silicon-I, Ge–vacancy pair (V_Si–Ge_Si), charge -1, spin 3/2, about C3v symmetry, nucleus: Si with 4 Si at 2.36 to 2.37 Å, 2.37 Å from the atom with the most spin, mean of 3 alike by HSE06 (remark: the ground state is unsure; rough, as it's sensitive to the k-mesh; the isotropic part lacks core polarization) -> principal ²⁹Si hyperfine value (smallest in size) -3.37 MHz, principal ²⁹Si hyperfine value (middle in size) -3.93 MHz, principal ²⁹Si hyperfine value (largest in size) -7.92 MHz